DFT results

| formula | system | theory | remark | result |
|---|---|---|---|---|
| a-In-Ga-O (cation ratio In:Ga = 1:5) | O atom (neighbours Ga at 1.77 Å (which has 4 O), Ga at 1.78 Å (4 O); 3.11 Å from the defect) at interstitial H (charge -1; as H on metal; nearest metals Ga at 1.5 Å, In at 2.5 Å, Ga at 2.8 Å, Ga at 2.9 Å and Ga at 3.2 Å) | HSE06 on r²SCAN geometries | such values missed their lab check; a learned potential made the glass; usually not the lowest form at this charge | oxygen-17 quadrupolar coupling C_Q -6.46 MHz; EFG asymmetry parameter η 0.43 |
| 3C-silicon carbide | Br replacing C, 1×10²⁰ cm⁻³ of defects in the +1 charge state, neglecting phonon-carrier scattering | HSE06 (partly with r²SCAN force constants) + T-matrix and Boltzmann transport | the same calculation in r2SCAN missed its lab check on dopants that give free carriers; the defect's scattering is probably a little low; may not be converged in the phonon mesh; from a small supercell, whose images affect the defect strongly | phonon thermal conductivity at 200 K 278 W/m-K; phonon thermal conductivity at 400 K 164 W/m-K; phonon thermal conductivity at 600 K 120 W/m-K |
| baddeleyite-type hafnium oxide | complex formed by a H interstitial and Y replacing Hf, charge -1, spin 1/2, about C1 symmetry, nucleus: Hf with 7 O at 2.07 to 2.25 Å, 3.19 Å from the atom with the most spin | r²SCAN on HSE06 geometries | hardly checked against measurements for such a metal; this charge is never the stable one; the orbital term is left out, and may be large; the isotropic part lacks core polarization | isotropic component of the ¹⁷⁷Hf hyperfine tensor -25.1 MHz; ¹⁷⁷Hf anisotropic hyperfine parameter b (A∥ = a + 2b) 5.14 MHz |
| bulk diffusion of Pt in Rh | - | RPBE | the same calculation in r2SCAN missed its lab check | Arrhenius activation energy for diffusion, including any point-defect formation term 3.35 eV |